First-principles data

formula & functional & shortest Be-N distance (centre to ligand) [Å] & longest Be-N distance (centre to ligand) [Å] & intrinsic atomic orbital charge on the central Be [e] & Bader charge on the central Be [e] & distance between the two central atoms [Å] \\
\hline
gaseous [Be(NEtMe)2]2 & PBE0-D3(BJ) & 1.532 & 1.698 & 1.54 & 1.69 & 2.202 \\